PtSeSO8 (Cm), (010) biaxial strain, ε = +0.8%; PET-OMat-S+D3(BJ) (machine-learned potential); E_strain 0.251 meV atom⁻¹; direction-averaged in-plane stress σip (positive for tension) 0.332 GPa
CsLaO2 (R3m); hybrid DFT (HSE06); calculated Eg^dir 4.411 eV
CaZrGa (P4/nmm); HSE12s+SOC; electronic DOS in a window of about ±0.2 eV centered on the Fermi energy 0.483 states/eV per atom
Sc2HfCu (P4/mmm), +0.5% uniaxial strain along [001]; DFT (PBEsol); volume per atom 19.4 A^3/atom
Hf3Ti3Fe4Ni2 (I4/mmm); DFT (PBEsol); bulk modulus 185 GPa
SnGe4Si (P3m1); DFT (PBEsol) (remark: without LO-TO splitting); highest phonon wavenumber at q = 0 (without LO–TO splitting) 379 cm-1
TlInCl3 (R3); DFT-LDA; calculated electronic band gap 1.76 eV
H5NCl2 (Imm2); PBEsol+D3(BJ); volume per atom 13.1 A^3/atom